Simulation summary

1. Ni₄TiZrSi₁₂ (C2/m, monoclinic): mBEEF (remark: doubtful: it includes the strain energy of another functional's geometry) mixing energy relative to TiNi₂Si₆ and ZrNi₂Si₆ in the Immm structure 10.38 meV atom⁻¹